Simulation summary

Task: estimate the r²SCAN result for the Be(Li) defect in ferroelectric LiTaO3 (No. 161).
Answer: Bader charge of the Be atom in charge state +1 1.77 e